Calculated properties

(100)-oriented SnHf8 surface in I4/mmm, #139, thickness t = 9.5 Å by HSE (remark: doubtful) → average DOS within approximately ±0.2 eV of the Fermi level 0.779 states/eV per atom
(010)-oriented Au5Ta surface in Amm2, #38, thickness t = 8.4 Å by GGA-PBEsol (remark: doubtful: the cells may differ in a second way, such as a distortion that only some of them made, so their differences needn't come from the stated change) → average DOS within approximately ±0.2 eV of the Fermi level 0.464 states/eV per atom
(10-11)-oriented Mo4W8V surface in R-3m, #166, thickness t = 7.6 Å by GAM → average DOS within approximately ±0.2 eV of the Fermi level 0.936 states/eV per atom
(100)-oriented InMg2SrGe surface in I4mm, #107, thickness t = 6.8 Å by r²SCAN+SOC → average DOS within approximately ±0.2 eV of the Fermi level 0.440 states/eV per atom
Hf4GePN2 in P-6m2, #187 by r²SCAN → average DOS within approximately ±0.2 eV of the Fermi level 0.254 states/eV per atom
Pt3RhNb, (001) slab, ~8 Å slab cut parallel to {110} of the tetragonal parent structure, with Ta occupying the outermost Nb sites by GGA-PBEsol → average DOS within approximately ±0.2 eV of the Fermi level 0.801 states/eV per atom
CaSr4Ba in P4/mmm, #123 by BEEF-vdW → average DOS within approximately ±0.2 eV of the Fermi level 1.334 states/eV per atom
(11-20)-oriented Al2NiSr surface in R3m, #160, thickness t = 10.5 Å by HSE (remark: doubtful) → average DOS within approximately ±0.2 eV of the Fermi level 0.413 states/eV per atom
(10-10)-oriented Ru6MoW surface in P-3m1, #164, thickness t = 9.4 Å by GGA-PBEsol → average DOS within approximately ±0.2 eV of the Fermi level 0.932 states/eV per atom
(110)-oriented Al2PdPt2Zr3Mg surface in Amm2, #38, thickness t = 5.2 Å by GGA-PBEsol → average DOS within approximately ±0.2 eV of the Fermi level 0.825 states/eV per atom
(001)-oriented TiHfN surface in C2/m, #12, thickness t = 4.8 Å by GGA-PBEsol (remark: doubtful: the average over energy may be far from the value at the Fermi level itself, and can even change the other way) → average DOS within approximately ±0.2 eV of the Fermi level 0.939 states/eV per atom
(001)-oriented W3Ta2 surface in P4/mmm, #123, thickness t = 8.0 Å by optB88-vdW → average DOS within approximately ±0.2 eV of the Fermi level 1.398 states/eV per atom
CuSn2 in Fm-3m, (111) surface, 18.5 Å film by GGA-PBEsol → average DOS within approximately ±0.2 eV of the Fermi level 0.427 states/eV per atom
(010)-oriented Rh2AsBi surface in P21/c, #14, thickness t = 9.8 Å by r²SCAN+SOC → average DOS within approximately ±0.2 eV of the Fermi level 0.409 states/eV per atom
(010)-oriented Al2MgBaSi surface in Imm2, #44, thickness t = 9.2 Å by HISS (remark: doubtful) → average DOS within approximately ±0.2 eV of the Fermi level 0.521 states/eV per atom
(100)-oriented H2V2O5 surface in C2/m, #12, thickness t = 17.9 Å by GGA-PBEsol → average DOS within approximately ±0.2 eV of the Fermi level 0.339 states/eV per atom, electron spin polarization in an energy window around E_F 95.94 %, highest spin moment of any atom 0.947 μB
(10-10)-oriented Mg2Si surface in P-62m, #189, thickness t = 12.2 Å by rev-vdW-DF2 → average DOS within approximately ±0.2 eV of the Fermi level 0.262 states/eV per atom
Pd3In in Pm-3m, (311) surface, 3.6 Å film by GGA-PBEsol → average DOS within approximately ±0.2 eV of the Fermi level 0.953 states/eV per atom
V2GeO6 in C2/m, (100) surface, 20.6 Å film by GGA-PBEsol → average DOS within approximately ±0.2 eV of the Fermi level 0.405 states/eV per atom, electron spin polarization in an energy window around E_F 94.92 %, highest spin moment of any atom 0.930 μB
Ta2Co in I4/mcm, (100) surface, 12.1 Å film by GGA-PBEsol → average DOS within approximately ±0.2 eV of the Fermi level 1.015 states/eV per atom
RuB in P63/mmc, (10-10) surface, 4.9 Å film by r²SCAN+SOC → average DOS within approximately ±0.2 eV of the Fermi level 0.533 states/eV per atom
NbTi2, (001) slab, approximately 13 Å thick, with Hf on the outermost Ti sites by DFT-LDA → average DOS within approximately ±0.2 eV of the Fermi level 1.417 states/eV per atom
YScGe2 in Pmc21 by GGA-PBEsol → average DOS within approximately ±0.2 eV of the Fermi level 0.479 states/eV per atom, G_VRH 62.85 GPa, Young's modulus (Voigt–Reuss–Hill average) 153.6 GPa, isotropic Poisson ratio (VRH) 0.222, isotropic aggregate V_P 5.559 km/s, v_t (polycrystal) 3.323 km/s
Hf2S3Te in C2/m, #12, 2D form, 2 layers thick by rVV10 → average DOS within approximately ±0.2 eV of the Fermi level 0.102 states/eV per atom